DFT results

| compound | symmetry | case | method | remark | ΔE_f [eV] |
|---|---|---|---|---|---|
| GeBi2Sb2Te7 | P-3m1, trigonal | neutral Bi antisite on the Sb site (BiSb), 36-atom cell, chemical potentials of the pure elements | rev-vdW-DF2 | - | -0.25 |
| ordered CdS0.75Se0.25 | P3m1, trigonal | neutral Cu in an interstitial position (Cu(i)), 32-atom cell, chemical potentials of the pure elements | PBE+D3 | doubtful: it includes the strain energy of another functional's geometry | 1.94 |